{"formula": "ferrous selenide", "sg": "Cmme, orthorhombic", "case": "+2.4% biaxial strain in the (001) plane, other dimensions held", "xc": "rev-vdW-DF2", "mean nearest-neighbour distance [Å]": 2.342, "distance from selenium to the closest atom in its first coordination shell [Å]": 2.342, "longest Se–X distance (X = first-shell neighbor) [Å]": 2.342}
{"formula": "AgCu₂Al₃O₆", "sg": "C2/m, monoclinic", "case": "-0.5% biaxial strain in the (001) plane", "xc": "revPBE+D3(BJ)", "harmonic average of the effective mass of holes over crystal directions [m0]": 1.452}